Simulation summary

Fe6NiPtN2 (No. 139) by PBEsol → volume 10.7 Å³/atom
Ta3W2Mo (No. 65), ε_biax = -1% in the (100) plane by EAM (force field) → energy relative to the unstrained cell 4.313 meV/atom, mean in-plane stress, positive in tension -4.193 GPa
LiNbFeSn (No. 216) by MS2 → hole mass (harmonic mean over directions) 0.829 m_e
ZrTaW2C4 (No. 12) by LDA (remark: doubtful: it includes the strain energy of another functional's geometry) → formation energy -0.40 eV/atom
PbCu2SiTe4 (No. 23) by PBEsol → reflectance at 589 nm 49.09 %, refractive index at 589 nm 4.354, extinction coefficient at 589 nm 2.354, refractive index at 193 nm 1.201, extinction coefficient at 193 nm 2.068
V4W (No. 166) by PET-OMat-S (machine-learned potential) → bulk modulus 189 GPa
Sr2CoN2O8 (No. 12), under an applied pressure of 8 GPa by HLE16 → magnetic moment 0.23 μB/atom
TiIrSi (No. 62) by rev-vdW-DF2 (remark: doubtful: it includes the strain energy of another functional's geometry) → formation energy -0.95 eV/atom
Ca3Au2AgAl3 (No. 189) by PBEsol → volume 21.0 Å³/atom
Co2Ni2AgAl5 (No. 10), under an applied pressure of 4 GPa by SevenNet-0 (machine-learned potential) → volume 12.5 Å³/atom
In5Ga2AlN8 (No. 156) by PBE0 → calculated smallest direct gap 1.862 eV
LaYSbAs (R3m) by MS0 → volume 29.5 Å³/atom
Lu2Cr2C3 (No. 12), ε_biax = +1.6% in the (100) plane, all other strains zero by PBEsol → calculated band gap 0.00 eV
C26H18N4Ni (Cmc21), at 3 GPa by HSE06 → electron effective mass 1.55 m_e
YMn2Sn2 (No. 139) by PBEsol+DMFT (remark: not the ground state) → largest lasting moment of a d shell in the paramagnet 3.560 μB, largest instantaneous moment of a d shell 3.696 μB
CoCu3 (No. 63), 90° spin spiral by LDA → density of states within about 0.4 eV of the Fermi level 0.903 states/eV per atom, largest spin moment on one atom 1.113 μB, energy relative to the parallel start 105.3 meV per Co atom